| compound | space group | case | theory | square root of the one-axis MSD of germanium atoms at 298 K calculated with the r²SCAN functional [Å] |
|---|---|---|---|---|
| Tb<sub>11</sub>CdAuGe<sub>11</sub>O<sub>42</sub> | P-3m1, No. 164 | element: Ge | r2SCAN, harmonic | 0.052 |